Simulation summary

Compound & Symmetry & Method & Remark & Result & lab value \\
\hline
MgO$_5$Se$_2$ & Pbcn & hybrid DFT (HSE06) & - & calculated least direct gap 4.38 eV; calculated band gap with spin-orbit coupling 4.37 eV & - \\
Ir$_2$Te$_4$Zn & Fd$\bar{3}$m & hybrid DFT (HSE06) & - & calculated least direct gap 1.40 eV & - \\
O$_6$Sn$_2$Ti & P4$_2$/mnm & hybrid DFT (HSE06) & - & calculated least direct gap 3.58 eV; calculated band gap with spin-orbit coupling 3.58 eV; density 6.15 g/cm³; energy above competing phases 39 meV/atom & - \\
Mg$_3$NP & R$\bar{3}$c & DFT (r2SCAN) & - & calculated least direct gap 2.09 eV & - \\
In2GeO2N2 & Imma & r2SCAN+rVV10 & - & calculated least direct gap 0.75 eV & - \\
Hf$_3$Na$_2$O$_8$ & P2$_1$/m & r2SCAN0 & - & calculated least direct gap 5.78 eV; density 5.75 g/cm³; energy above competing phases 148 meV/atom & - \\
CsI$_5$Sn$_2$ & Cmmm & hybrid DFT (HSE06) & - & calculated least direct gap 1.13 eV; calculated band gap with spin-orbit coupling 0.92 eV & - \\
FeRu$_3$Si$_4$ & R3 & hybrid DFT (HSE06) & - & calculated least direct gap 0.65 eV & - \\
VSO4 & Cmcm & hybrid DFT (HSE06) & - & calculated least direct gap 4.44 eV & - \\
I$_2$MgSb$_2$ & R3m & HSE06+D3 & - & calculated least direct gap 1.97 eV; density 5.31 g/cm³; energy above competing phases 76 meV/atom & - \\
NaY2MgIrH12 & R3m & r2SCANh & - & calculated least direct gap 3.40 eV; density 4.20 g/cm³; energy above competing phases 168 meV/atom & - \\
LaO$_3$ & C2/m & hybrid DFT (HSE06) & - & calculated least direct gap 1.76 eV & - \\
CoGeO$_6$Tb$_2$ & R$\bar{3}$ & hybrid DFT (HSE06) & 4f levels left out & calculated least direct gap 4.40 eV; calculated band gap with spin-orbit coupling 4.17 eV & - \\
GaTe$_2$Tl & I4/mcm & hybrid DFT (HSE06) & - & calculated least direct gap 0.90 eV; calculated band gap with spin-orbit coupling 0.70 eV & band gap 1.2 eV (indirect) \\
FLi$_3$O$_2$ & P6$_3$/mmc & hybrid DFT (HSE06) & - & calculated least direct gap 4.90 eV & - \\
As$_2$Be$_3$SiTe$_2$ & Pmma & hybrid DFT (HSE06) & - & calculated least direct gap 0.96 eV; calculated band gap with spin-orbit coupling 0.84 eV & - \\